monoclinic hafnium oxide (P21/c), osmium substitutional on hafnium, charge 0, spin 1, about C1 symmetry, nucleus: Hf with 7 O at 2.04 to 2.22 Å, 3.17 Å from the atom with the most spin | HSE (remark: hardly checked against measurements for such a metal; the isotropic part lacks core polarization) | ¹⁷⁷Hf HFC principal value Aii (lowest in magnitude): 10.6 MHz | ¹⁷⁷Hf HFC principal value Aii (second largest in magnitude): 11.2 MHz | ¹⁷⁷Hf A-tensor eigenvalue of largest magnitude: 12.3 MHz